Simulation summary

When Ba₂LaSbO₆ [#148] is calculated with HSE, the theoretical minimum direct band gap is 6.00 eV, the theoretical density is 6.54 g/cm³ and the decomposition energy ΔEd (compound minus competing phases) is -58 meV atom⁻¹.
We ran HSE on Y2Zr3O9 [P-1] and found that its theoretical minimum direct band gap is 5.44 eV.